DFT results

Q: What does r²SCAN+rVV10 give for Mg₂FeIr₅B₂ [P4/mbm, #127]?
A: The ρ is 14.19 g/cm3, the signed distance to the hull of all other phases (positive above) is -51 meV/atom, the atomization energy per atom is 6.38 eV per atom and the Fermi-level density of states is 0.27 per eV per atom.

Q: What does DFT-PBEsol give for CaAc₃ [P6₃/mmc, #194]?
A: The ρ is 7.16 g/cm3, the signed distance to the hull of all other phases (positive above) is 49 meV/atom and the Fermi-level density of states is 1.44 per eV per atom.

Task: estimate the DFT-r2SCAN result for Y8Ni8RuBi7 [F-43m].
Answer: ρ 8.58 g/cm3, signed distance to the hull of all other phases (positive above) 130 meV/atom and atomization energy per atom 4.45 eV per atom

Task: estimate the r²SCAN+rVV10 result for U2C2Se [C2/c].
Answer: ρ 10.80 g/cm3, signed distance to the hull of all other phases (positive above) -84 meV/atom, atomization energy per atom 6.83 eV per atom and Fermi-level density of states 0.52 per eV per atom

Q: What does rev-vdW-DF2 give for BaSn₂ [P3̄m1, #164]?
A: The ρ is 5.87 g/cm3, the signed distance to the hull of all other phases (positive above) is -13 meV/atom and the Fermi-level density of states is 0.05 per eV per atom.

Task: estimate the r²SCAN+rVV10 result for BiI3-type VBr₃.
Answer: ρ 4.42 g/cm3, signed distance to the hull of all other phases (positive above) -49 meV/atom and atomization energy per atom 3.51 eV per atom
When it is measured, the density is 4.2 g/cm³ (BiI3 type, 298 K, pycnometer) and the cohesive energy is 3.36 eV per atom (heats of formation).

Q: What does DFT-r2SCAN give for skutterudite CeRu₄Sb₁₂?
A: The ρ is 8.21 g/cm3, the signed distance to the hull of all other phases (positive above) is -24 meV/atom, the atomization energy per atom is 3.91 eV per atom and the Fermi-level density of states is 0.31 per eV per atom.

Task: estimate the DFT-r2SCAN result for Zr₃WN₆ [Iba2, #45].
Answer: ρ 7.10 g/cm3, signed distance to the hull of all other phases (positive above) 20 meV/atom and atomization energy per atom 6.77 eV per atom

Task: estimate the DFT-r2SCAN result for CeCuIn [P-62m].
Answer: ρ 7.77 g/cm3, signed distance to the hull of all other phases (positive above) -10 meV/atom, atomization energy per atom 3.82 eV per atom and Fermi-level density of states 0.82 per eV per atom

Q: What does DFT-r2SCAN give for half-Heusler TiFeSb?
A: The ρ is 6.94 g/cm3, the signed distance to the hull of all other phases (positive above) is 22 meV/atom, the atomization energy per atom is 4.32 eV per atom and the Fermi-level density of states is 0.40 per eV per atom.

Q: What does r²SCAN+rVV10 give for HgTi₆N₄ [Cmcm, #63]?
A: The ρ is 7.02 g/cm3, the signed distance to the hull of all other phases (positive above) is 73 meV/atom, the atomization energy per atom is 6.02 eV per atom and the Fermi-level density of states is 0.37 per eV per atom.

Q: What does DFT-r2SCAN give for Pt₂NiSi [Pnma, #62]?
A: The ρ is 14.78 g/cm3, the atomization energy per atom is 5.68 eV per atom and the Fermi-level density of states is 0.22 per eV per atom.

Task: estimate the DFT-r2SCAN result for Pd₂AgAl [P4/mmm, #123].
Answer: ρ 9.59 g/cm3, signed distance to the hull of all other phases (positive above) 2 meV/atom, atomization energy per atom 4.29 eV per atom and Fermi-level density of states 0.28 per eV per atom

Task: estimate the DFT-r2SCAN result for PdZr₁₅O₃₂ [P1, #1].
Answer: ρ 6.00 g/cm3, signed distance to the hull of all other phases (positive above) 46 meV/atom and atomization energy per atom 7.25 eV per atom

Q: What does DFT-r2SCAN give for K4ZnAs2 [R-3m]?
A: The ρ is 2.42 g/cm3, the signed distance to the hull of all other phases (positive above) is -65 meV/atom and the atomization energy per atom is 2.11 eV per atom.

Task: estimate the DFT-PBEsol result for B1 LaTe.
Answer: ρ 6.78 g/cm3, signed distance to the hull of all other phases (positive above) -102 meV/atom and Fermi-level density of states 0.72 per eV per atom
In experiments on it, the density is 6.68 g/cm³ (cubic, theoretical density).